With r²SCAN+rVV10 with HSE06 band edges, we obtain for a film of Pm3̄m CoAl (110) on P6₃/m AcBr₃ (101̄1) (remark: this method failed a lab check: a barrier's change between two metals on one substrate) a Schottky barrier height for electrons of 2.10 eV and a Schottky barrier height for holes of 2.83 eV.